Calculated properties

formula & symmetry & system & theory & remark & result \\
\hline
Mo(CO)6* → Mo(CO)5* + CO* on tetragonal MoSi2(112) (Si-terminated) with 19.4 Mo/nm² preadsorbed & - & 1.65 nm² of surface per periodic cell & rev-vdW-DF2 & this method missed its lab check on clean surfaces' barriers; only an estimate, as no saddle converged; the clean surface's value is doubtful; the top lies below the separated reactants or products & TS energy shift, covered minus clean surface, gas-referenced -5.47 eV \\
one Pt atom on free-standing pristine monolayer 1H-WSe2, at 2% biaxial tension & - & - & HSE06+rVV10 on r²SCAN+rVV10 geometries & not checked against measurements; the top is a crossing of two electronic states & out-of-plane migration barrier through the layer from the landing site 1.82 eV \\
amorphous InGaZnO$_4$ surface at a coverage of 6.9 OH per nm² & - & C atom (in C4H12N2Sn; bonded to 3 H and N; one of 4 alike) of the adsorbed product of the step O-H* + O-Sn(NMe2)3* → (O)2Sn(NMe2)2* + HNMe2 (earlier: Sn(NMe2)4 binds at O-H and loses NMe2 as HNMe2), surface coverage 0.86 nm⁻² & r²SCAN ΔSCF on r²SCAN+rVV10 geometries & its lab check passed, but had no case like this; one small patch, and a learned potential made the glass; the surface is metastable, as it has a lower form; the product may have lower forms & binding energy E$_b$ of the carbon 1s level with respect to the vacuum level of the surface without adsorbates (calibrated to one measured line) 289.94 eV \\
amorphous Si3N4 with 4.3 NH2 and 4.3 NH per nm² & - & band of the rock of NH2 bonded to Si (the lower in wavenumber of 2 such; one mode per cell) at the reacting site after the step N-H* + HfCl4 → N-HfCl3* + HCl, 1.2 nm² cell & GGA-PBEsol & such values missed their lab check in r2SCAN+rVV10; one small patch, and a learned potential made the glass; the product may have lower forms & harmonic frequency 850 cm^-1 \\
Zn4SeS3 & P-43m & P on Se's site, an ordered alloy, in the growth that favours it most, with chemical potentials relative to the elements of -0.4 eV for P and -1.5 eV for Se & r²SCAN with HSE06 band edges & not checked against measurements & formation energy at the VBM for charge state +3 1.41 eV; formation energy at the VBM for charge state +2 1.12 eV; formation energy at the VBM for charge state +1 1.08 eV; formation energy at the VBM for charge state -1 2.02 eV; formation energy ΔE$_f$ with the Fermi level at the center of the bandgap 0.50 eV \\
o-hafnia & Pca2$_1$ & Y–vacancy defect pair ($\mathrm{Y_{Hf}}$–$\mathrm{V_{O}}$), most stable configuration of each charge state & r²SCAN & its two charges lie on unlike sites or axes; not checked against measurements & (0/1−) defect level above the top of the valence band 3.66 eV; pressure dependence of the (0/-1) level above E$_V$, d(E$_T$ − E$_V$)/dP 4 meV/GPa; pressure dependence of the (0/-1) level depth below E$_C$, d(E$_C$ − E$_T$)/dP 7 meV/GPa \\
the aqueous oxidation of the Si-Ge bond of SiH(GeH3)(OH)-GeH3 (a cluster model of SiGe) by peracetic acid with HF & - & 3 further explicit waters, etchant at 1 mol/L, its parts already together, multistep oxidation & ωB97M-V/C-PCM//B3LYP-D4 & this method missed its lab check & ΔG of the reactant complex vs. separated reactants (25 °C) 23.4 kJ/mol; ΔG at 25 °C from the separated reactants to the first transition state (Si–O bond formation with hydrogen transfer) 71.2 kJ/mol; ΔG(separated reactants → intermediate adduct) at 25 °C 70.9 kJ/mol; ΔG$_{rel}$(TS2) vs. separated reactants, Ge-O making, Si-Ge and O-O breaking, 2 H transfers, 25 °C 82.4 kJ/mol; Gibbs free energy of the product complex relative to the separated reactants at 25 °C -430.8 kJ/mol \\
α-cristobalite SiO2(101) with 4.9 single silanols per nm² & - & band of the Hf-O stretch of OH bonded to Hf (mixed with the bend of OH bonded to Hf; the 2nd highest in wavenumber of 3 such; one mode per cell) at the reacting site before the step Hf-O-H* + TiCl4 → Hf-O-TiCl3* + HCl (earlier: HfCl4 binds at O-H and loses Cl as HCl, then H2O replaces the grafted group's Cl with OH, releasing HCl (three times)), 1.6 nm² cell & GGA-PBEsol & not checked against measurements; less sure, as it couples to atoms that were held & surface-normal component of the infrared intensity per cell 1.0 km/mol \\
aqueous cleavage of the Si-Ge bond of SiH2-Ge on an edge of a ten-atom cage cut from silicon and capped with H, as on a (100) face, with Si elsewhere (a cluster model of SiGe) by water & - & extra explicit H2O: 3, medium: pure water, mechanism: direct with no adduct & r²SCAN-D4/SMD//B3LYP-D4 & this method missed its lab check; the change with temperature is unreliable; ωB97M-V's barriers for Ge and SiGe are far above those from measured etch rates & decadic logarithm of the Eyring–Polanyi rate per bond in s⁻¹ at 80 °C in neat water -1.9; decadic logarithm of the Eyring–Polanyi rate per bond in s⁻¹ at 160 °C in neat water -0.7 \\
amorphous oxide of Ga and Zn in the atomic ratio 5:1 & - & Ga atom (with a share of the trapped electrons; neighbours O at 1.86, 1.94, 1.97 and 2.02 Å; nearest metal Ga at 2.60 Å; 1.61 Å from the defect) at an O vacancy (charge 0; the missing O was bonded to 3 Ga; nearest metals Ga at 1.4 Å, Ga at 1.6 Å, Ga at 2.0 Å, Ga at 2.8 Å and Zn at 3.1 Å) & r²SCAN & such values missed their lab check; a learned potential made the glass & gallium-71 quadrupolar coupling C_Q 10.3 MHz; asymmetry parameter η of the electric field gradient tensor 0.53 \\
gaseous Ir(OAc) & - & name: (acetato)iridium & G0W0@ωB97X-D3(BJ)//ωB97X-D3(BJ) & not checked against measurements; a ground state's spin is unsure & binding energy of occupied level 19, counted from the highest, with levels of like energy grouped 24.3 eV; binding energy of occupied level 20, counted from the highest, with levels of like energy grouped 30.2 eV; binding energy of occupied level 21, counted from the highest, with levels of like energy grouped 33.3 eV \\
the aqueous cleavage of the Ge-Ge bond of Ge(OGeH3)3-GeH3 (a cluster model of germanium under its native oxide) by HF2⁻ & - & 3 further explicit waters, etchant at 1 mol/L, associative path & ωB97M-V/SMD//B3LYP-D4 & this method missed its lab check; rough, as its top isn't a saddle; ωB97M-V's barriers for Ge and SiGe are far above those from measured etch rates & gas-phase electronic component of the free-energy barrier at 25 °C 25.7 kJ/mol; continuum solvation contribution to ΔG‡ at 25 °C 47.8 kJ/mol; ZPE contribution to ΔG‡ at 25 °C 5.9 kJ/mol; thermal enthalpy term ΔH‡_therm of the Gibbs energy of activation at 25 °C -0.8 kJ/mol; activation entropy term −TΔS‡ at 25 °C 60.1 kJ/mol \\